HSE03 predicts that monoclinic Ir₄Ta₂ScYSbP₃ in #6 (remark: doubtful: it includes the strain energy of another functional's geometry) has a ΔH_mix relative to YScTa₂Ir₄Sb₄ (Pm) and YScTa₂Ir₄P₄ (Pm) of 24.38 meV/atom.